First-principles data

At the r2SCAN+rVV10 level, TaOF2 [P4/mmm] shows a largest atomic magnetic moment of 0.35 Bohr magnetons, a saturation magnetization of 0.00 T, an absolute value of the spin polarization at E_F of 0.00 % and a ferromagnetic stabilization energy relative to the lowest competing magnetic order of -5 meV per magnetic atom. According to r2SCAN with independent particles and HSE06's gap, at 589 nm, Sr2AuO3 [Cmcm, No. 63] has a refractive-index anisotropy Δn at 589 nm (when below the direct energy gap) of 0.230 and a refractive index at 589 nm (for photon energies below the direct gap) of 2.41.